{"formula": "MoRu2", "sg": "C2/m", "case": "+3% uniaxial strain along [100], other dimensions held", "xc": "DFT-PBEsol", "DOS within ~0.2 eV of EF [states/eV per atom]": 0.854, "total energy per atom referenced to zero strain [meV/atom]": 19.57, "σ (uniaxial, tension positive) [GPa]": 14.34}
{"formula": "V2InN", "sg": "P63/mmc", "xc": "DFT (LDA)", "DOS within ~0.2 eV of EF [states/eV per atom]": 0.785}
{"formula": "ReW2S2Se4", "sg": "P3m1", "case": "at the lattice parameters of ReTi2S2Se4", "xc": "r2SCAN+rVV10", "DOS within ~0.2 eV of EF [states/eV per atom]": 0.182}
{"formula": "NbCr3Al2C2", "sg": "P3m1", "case": "-1% (0001) biaxial strain", "xc": "HISS", "remark": "doubtful: the average over energy may be far from the value at the Fermi level itself, and can even change the other way", "DOS within ~0.2 eV of EF [states/eV per atom]": 0.253}
{"formula": "ZrNbGe2", "sg": "P-6m2", "case": "at 5 GPa", "xc": "DFT (LDA)", "DOS within ~0.2 eV of EF [states/eV per atom]": 0.509, "average electron speed at the Fermi level [10⁵ m/s]": 5.301}
{"formula": "V6MoFe", "sg": "Pm-3", "xc": "DFT-HSE06", "DOS within ~0.2 eV of EF [states/eV per atom]": 0.625}
{"formula": "TiW2Al6", "sg": "C222", "case": "at 9 GPa", "xc": "DFT-r2SCAN", "DOS within ~0.2 eV of EF [states/eV per atom]": 0.711}
{"formula": "CrPt2", "sg": "Immm", "case": "at the lattice parameters of NbPt2", "xc": "AM05", "DOS within ~0.2 eV of EF [states/eV per atom]": 1.473, "average electron speed at the Fermi level [10⁵ m/s]": 3.002, "spin polarization near EF [%]": 58.86, "highest spin moment of any atom [μB]": 2.472}
{"formula": "Zr3PbC", "sg": "Cmcm", "case": "+1.6% (010) biaxial strain", "xc": "DFT-r2SCAN", "DOS within ~0.2 eV of EF [states/eV per atom]": 0.502, "total energy per atom referenced to zero strain [meV/atom]": 5.662, "mean in-plane stress σ∥ (positive = tensile) [GPa]": 2.884}
{"formula": "LaZn3Al", "sg": "I4mm", "case": "at 4 GPa", "xc": "OFR2", "DOS within ~0.2 eV of EF [states/eV per atom]": 0.418}
{"formula": "Cu5SnSi", "sg": "P4/mmm", "case": "uniaxially strained by -3% along [110], zero transverse strain", "xc": "MS1", "DOS within ~0.2 eV of EF [states/eV per atom]": 0.270}
{"formula": "CoNiP", "sg": "P4/nmm", "case": "+1.5% (100) biaxial strain", "xc": "WC", "remark": "doubtful: the average over energy may be far from the value at the Fermi level itself, and can even change the other way", "DOS within ~0.2 eV of EF [states/eV per atom]": 0.235}
{"formula": "NbNi2", "sg": "Fd-3m", "xc": "WC", "DOS within ~0.2 eV of EF [states/eV per atom]": 1.697}
{"formula": "MgCuZn2O4", "sg": "I-42m", "case": "at 2 GPa", "xc": "DFT-r2SCAN", "DOS within ~0.2 eV of EF [states/eV per atom]": 0.598, "spin polarization near EF [%]": -99.91, "highest spin moment of any atom [μB]": 0.602}
{"formula": "LaYCo2CSi2", "sg": "Cm", "xc": "DFT-HSE06", "DOS within ~0.2 eV of EF [states/eV per atom]": 0.422}
{"formula": "Zr2CoNiPb2", "sg": "P-4m2", "xc": "DFT-PBEsol", "DOS within ~0.2 eV of EF [states/eV per atom]": 1.047, "spin polarization near EF [%]": -34.34, "Voigt–Reuss–Hill shear modulus [GPa]": 49.98, "VRH-averaged elastic modulus E [GPa]": 132.2, "second-order elastic constant C11 [GPa]": 186.5, "second-order elastic constant C12 [GPa]": 109.8}
{"formula": "La4SbTe3", "sg": "Cmmm", "case": "at the lattice parameters of La4AsTe3", "xc": "r2SCAN+SOC", "DOS within ~0.2 eV of EF [states/eV per atom]": 0.518}
{"formula": "PdInSn4", "sg": "P4/mmm", "xc": "DFT-r2SCAN", "DOS within ~0.2 eV of EF [states/eV per atom]": 0.405, "second-order elastic constant C11 [GPa]": 83.94, "second-order elastic constant C12 [GPa]": 52.39, "second-order elastic constant C13 [GPa]": 50.03, "second-order elastic constant C33 [GPa]": 83.38, "second-order elastic constant C44 [GPa]": -11.53}
{"formula": "Co2Ga2Ge", "sg": "P-3m1", "case": "-2% biaxial strain in the (0001) plane", "xc": "N12", "DOS within ~0.2 eV of EF [states/eV per atom]": 0.587, "total energy per atom referenced to zero strain [meV/atom]": 10.51, "mean in-plane stress σ∥ (positive = tensile) [GPa]": -6.269}
{"formula": "Sc2AgZn", "sg": "Cmcm", "xc": "LAK", "DOS within ~0.2 eV of EF [states/eV per atom]": 0.639}
{"formula": "Ti3Ni2Al", "sg": "P4/mmm", "xc": "r2SCAN+rVV10", "DOS within ~0.2 eV of EF [states/eV per atom]": 1.020}
{"formula": "IrRhSi2", "sg": "P21/m", "case": "+1% equibiaxial strain in (010), other strain components zero", "xc": "optB88-vdW", "remark": "doubtful: the average over energy may be far from the value at the Fermi level itself, and can even change the other way", "DOS within ~0.2 eV of EF [states/eV per atom]": 0.344}
{"formula": "La2AlSi2", "sg": "Immm", "case": "at the lattice parameters of Sc2AlSi2", "xc": "LDA (VWN)", "DOS within ~0.2 eV of EF [states/eV per atom]": 0.531}
{"formula": "CaCoSb2", "sg": "P4/nmm", "case": "at 8 GPa", "xc": "OFR2", "DOS within ~0.2 eV of EF [states/eV per atom]": 0.505, "spin polarization near EF [%]": 10.32, "highest spin moment of any atom [μB]": 0.571}